First-principles data

ordered PtSe₀.₂₅S₀.₇₅ (space group P4̄m2, tetragonal); r2SCAN meta-GGA; formation energy -0.49 eV per atom
LaTe₂ (space group Immm, orthorhombic); r²SCAN+rVV10; electron mass (along b) 0.098 m_e; electron mass (along c) 8.2 m_e; electron mass (along a) 24 m_e
Sc₂PTe (space group R3̄m, rhombohedral); r2SCAN meta-GGA; interband ε2 (0.5 eV) 3.5; interband ε2 (0.75 eV) 3.4; interband ε2 (1 eV) 2.4; interband ε2 (1.25 eV) 3.9; interband ε2 (1.5 eV) 6.3; interband ε2 (2 eV) 9.8
C₃₀H₁₆CuN₆O₂ (space group P1̄, triclinic); r²SCAN+rVV10; energy above hull 295 meV/atom; cohesive energy 5.53 eV/atom; density 1.67 g/cm³
Fr₂MnBr₆ (space group Fm3̄m, cubic); r²SCAN+U+rVV10; electron effective mass 1.90 electron masses
CePuI₄ (space group Imma, orthorhombic); r²SCAN+U; magnetic moment 1.33 μB per atom
FeAm₂SbO₇ (space group Imma, orthorhombic); r²SCAN+U; hole mass (along b) 1.6 m_e; hole mass (along c) 5.6 m_e; hole mass (along a) 10 m_e
CaLuCuSeS2 (space group Cmcm); r2SCAN meta-GGA; electrons per atom (filled shells, Lu 5d) 2.0; electrons per atom (filled shells, Lu 4f) 14; band centre from the valence band top (filled shells, Lu 4f) -4.77 eV; electrons per atom (filled shells, Cu 3d) 9.7; band centre from the valence band top (filled shells, Cu 3d) -2.13 eV; electrons per atom (filled shells, Se 4p) 5.0